First-principles data

LAK run on chalcopyrite magnesium silicon arsenide (remark: doubtful: it includes the strain energy of another functional's geometry) finished: heat of formation = -0.37 eV atom⁻¹